PET-MAD-S 1.6 (machine-learned potential) predicts that Ti4AgAl5 [P4/mmm] (+0.8% uniaxial strain along [001]) has an atomic volume of 16.1 Å3/atom.
PET-OMat-S (machine-learned potential) predicts that PdPt5Ge3 [No. 38] has an E_form of -0.38 eV atom⁻¹.
WC gives Au7Nb [No. 225] (remark: without LO-TO splitting) a highest Γ-point phonon frequency of 173 1/cm.
r2SCAN predicts that Hf5Si2N3 [No. 166] has an E_form of -1.32 eV atom⁻¹.
PBEsol predicts that Np2Te5 [No. 137] (remark: doubtful: the k-mesh, or the interpolation on it, may be too coarse) has a largest on-site spin moment of 3.440 Bohr magnetons.
vdW-DF2 predicts that SnHg2STe2 [Imm2] has a near-Fermi-level density of states (DOS, window half-width ≈ 0.2 eV) of 0.333 states/eV per atom.
LDA gives Fe5Hf [No. 216] an E_form of -0.18 eV atom⁻¹.
r2SCAN gives Sn5SiGe6 [No. 156] (-2% biaxial strain in the (0001) plane) a perpendicular strain ε_⊥ along the (0001) normal of 0.899 %.
r2SCAN gives ScCuPb [P63mc] an atomic volume of 20.1 Å3/atom.
PBEsol gives Ti3Ni4Ge2Si2 [Immm] an E_form of -0.77 eV atom⁻¹.
evGW@r2SCAN predicts that ordered W0.75Mo0.25O3 [No. 107] (at 9 GPa) has a computed E_gap of 1.49 eV.
r2SCAN gives PbSnPd5 [No. 123] (+1% uniaxial strain along [001]) a cell parameter a of 4.034 Å, a cell length c of 7.727 Å, a calculated density of 11.33 g cm⁻³, a nearest-neighbor distance averaged over all atoms of 2.788 Å, a shortest Pb nearest-neighbour distance of 2.780 Å and a maximum first-shell bond length around lead of 2.780 Å.
HSE06 gives Al4Ag2PtCo [No. 99] (remark: doubtful: it includes the strain energy of another functional's geometry) an E_form of -0.42 eV atom⁻¹.
PBEsol gives Mn2ScBa3O9 [No. 164] a near-Fermi-level density of states (DOS, window half-width ≈ 0.4 eV) of 0.524 states/eV per atom and a largest on-site spin moment of 2.189 Bohr magnetons.
B1WC gives ZnCd2Mg2Te5 [No. 8] a computed E_gap of 2.28 eV.
PBEsol predicts that Zn3CdS3Se [No. 8] has a lowest ω_opt(Γ) (< 0 if imaginary) of 49.56 1/cm, a mean clamped-ion dielectric constant of 6.403 and a direction-averaged n(0) of 2.530.
r2SCAN gives ordered Ga0.5Al0.5Sb [No. 25] an E_form of -0.24 eV atom⁻¹.
HSE06 predicts that TaSn2PtSe8 [P3m1] (remark: doubtful: it includes the strain energy of another functional's geometry) has an E_form of -0.50 eV atom⁻¹.
r2SCAN+D3(BJ) gives Sn3ZrTe8 [No. 8] an atomic volume of 32.3 Å3/atom.
PBEsol gives AlZn2AgTe4 [No. 121] an E_form of -0.35 eV atom⁻¹.
r2SCAN-L gives ordered IrIn0.2Al0.8 [No. 123] an atomic volume of 14.3 Å3/atom.
r2SCAN gives Nb2Sn2O7 [No. 12] a cell parameter a of 8.049 Å, a b-axis lattice constant of 7.183 Å, a cell length c of 5.437 Å, a calculated density of 5.668 g cm⁻³, a nearest-neighbor distance averaged over all atoms of 1.930 Å and a β (conventional cell) of 93.90 deg.
r2SCAN+D3(BJ) gives SnZn7Ba2 [No. 115] a near-Fermi-level density of states (DOS, window half-width ≈ 0.2 eV) of 0.581 states/eV per atom.
r2SCAN gives Ta11Cr [Cmmm] (at 12 GPa) an atomic volume of 16.7 Å3/atom.
r2SCAN gives magnesium tantalate (MgTa2O6) [No. 12] a median photon energy of the optical transitions of 9.133 eV.
r2SCAN predicts that WTa6 [No. 12] (+1.5% biaxial strain in the (010) plane) has a cell parameter a of 10.57 Å, a b-axis lattice constant of 3.213 Å, a cell length c of 7.494 Å, a calculated density of 16.73 g cm⁻³, a nearest-neighbor distance averaged over all atoms of 2.810 Å and a shortest W nearest-neighbour distance of 2.787 Å.
PBEsol gives ZnPb5Se6 [No. 12] (+2% uniaxial strain along [001]) an atomic volume of 27.0 Å3/atom.
HSE06 gives Al7PAs2Sb4 [R3m] a m_e* of 0.17 m_e.
r2SCAN predicts that Fe4ReV [No. 216] (+1% biaxial strain in the (001) plane) (remark: doubtful) has a net spin moment of 1.72 μB per atom.
PBEsol gives Ni4Fe5Si3 [No. 12] a calculated density of 7.826 g cm⁻³, a nearest-neighbor distance averaged over all atoms of 2.380 Å, a cell parameter a of 13.06 Å, a b-axis lattice constant of 3.961 Å, a cell length c of 5.367 Å and a β (conventional cell) of 113.8 deg.
r2SCAN gives In2Y4O [No. 11] a shortest Y nearest-neighbour distance of 2.205 Å and a maximum first-shell bond length around yttrium of 2.212 Å.
PBEsol+DMFT predicts that RuPbO3 [No. 11] (at 8 GPa) has a largest screened d-shell local moment in the paramagnetic phase of 0.092 Bohr magnetons and a largest instantaneous d-shell moment m_inst of 1.492 Bohr magnetons.